1. orthorhombic TiMo₂NbC₄ (space group Pmm2, no. 25): MACE-MPA-0 (machine-learned potential) atomic volume 10.6 A^3/atom
2. orthorhombic InAl₂NAs₂ (space group Immm, no. 71): GGA-PBEsol mass density 5.839 g/cm3, mean NN distance 2.363 Å, unit-cell edge length a 3.026 Å, cell parameter along the b axis 5.104 Å, lattice constant c 12.25 Å, mean N-site bond distance (CN = 6) 2.227 Å
3. orthorhombic Pt₅Al₃ (space group Cmmm, no. 65): r2SCAN+SOC electronic DOS in a window of about ±0.2 eV centered on the Fermi energy 0.308 states/eV per atom
4. SrNi2Si2 (space group I4/mmm), -3.6% biaxial strain in the (001) plane, other dimensions held: HSE (remark: without LO-TO splitting) top zone-centre optical mode 364 1/cm